{"compound": "CdAs2", "space_group": "No. 98", "system": "Li_As center, 1-in-16 replacement", "method": "r2SCAN meta-GGA", "c-axis lattice parameter [Å]": 4.619, "average distance from the dopant site to its 4 nearest neighbors [Å]": 2.793, "volume change per atom [%]": -0.118}
{"compound": "Hf2Se3", "space_group": "No. 148", "method": "SCAN", "density of states within about 0.4 eV of the Fermi energy [states/eV per atom]": 0.389}